{"compound": "Fm-3m Cu(110) on F-43m NbFeSb(110)", "method": "r2SCAN+rVV10", "remark": "this method failed a lab check: work of separation", "work of separation [J/m²]": 3.10}
{"compound": "SrO(100) (Fm-3m) on top of BN(0001) (P63/mmc)", "method": "r2SCAN+rVV10", "work of separation [J/m²]": 0.370, "shortest distance across [Å]": 3.21, "interface dipole [eV]": 0.296}
{"compound": "Rh(001)/polar orthorhombic hafnia-type ZrO2(210)", "method": "r2SCAN+rVV10", "remark": "this method failed a lab check: a work of adhesion's change between two substrates", "work of separation [J/m²]": 1.73, "work of adhesion (at most twice the metal's surface energy) [J/m²]": 1.73, "contact angle [degrees]": 116}
{"compound": "Ge(111) (Fd-3m) on top of MgWO4(010) (P2/c)", "method": "r2SCAN+rVV10", "work of separation [J/m²]": 0.426, "shortest distance across [Å]": 2.13, "interface dipole [eV]": 1.41}
{"compound": "PbTiO3(100) (Pm-3m) on top of BaSnO3(100) (Pm-3m)", "method": "r2SCAN+rVV10", "work of separation [J/m²]": 2.76, "shortest distance across [Å]": 1.95, "interface dipole [eV]": 2.17}
{"compound": "Cu(001)/Ta-terminated tungsten carbide-type TaN(10−12)", "method": "r2SCAN+rVV10", "work of separation [J/m²]": 3.81, "work of adhesion (at most twice the metal's surface energy) [J/m²]": 3.81, "contact angle [degrees]": 27.8, "spacing [Å]": 1.78}
{"compound": "ZrN(100) (Fm-3m) on top of MnTe(10-10) (P63/mmc)", "method": "r2SCAN+rVV10", "remark": "this method failed a lab check: work of separation", "work of separation [J/m²]": 0.868}
{"compound": "F-43m ZnSe(100) on P42/mnm TiO2(100)", "method": "r2SCAN+rVV10", "work of separation [J/m²]": 0.278, "shortest distance across [Å]": 2.10, "interface dipole [eV]": 0.250}